{"formula": "the reaction Mo(CH2CHCH2)Cp(CO)2* → Mo(cyclo[CCHCHCHCH])(CH2CHCH2)(CO)2* + H* on Mo(110) precovered with 11.4 H per nm²", "case": "1.75 nm² cell", "xc": "r2SCAN+rVV10//rev-vdW-DF2", "remark": "the same calculation in rev-vdW-DF2 missed its lab check on clean surfaces' barriers", "apparent activation barrier, referenced to the gas-phase reactant [eV]": -1.93, "transition-state destabilization relative to the clean surface, both energies referenced to the gas (positive = less stable) [eV]": 2.72}
{"formula": "reaction Ru(EtCp)(dmpd)* → Ru(EtCp)* + dmpd* on Ru(0001) precovered with 0.6 (EtCp) per nm²", "case": "1.59 nm² cell, dmpd: 2,4-dimethylpentadienyl", "xc": "r2SCAN+rVV10//rev-vdW-DF2", "remark": "the same calculation in rev-vdW-DF2 missed its lab check on clean surfaces' barriers; any barrier to entering the layer is left out; only an estimate, as no saddle converged", "apparent activation barrier, referenced to the gas-phase reactant [eV]": -0.75}